DFT results

## cyclo[CH2CH2CHCHCH]* on ZrSi2(021), Si termination, indexed with c < a < b
rev-vdW-DF2 results
shortest adsorbate-to-substrate C–Zr bond distance: 2.84 Å
shortest adsorbate-to-substrate C–Si bond distance: 1.95 Å
largest C-C bond length inside the adsorbate: 1.55 Å